Computed values

gaseous tBuCl, name: tert-butyl chloride by ωB97X-D3(BJ) => d(C-H) 1.100 Å, internuclear distance of the C–C bond 1.526 Å, d(C-Cl) 1.815 Å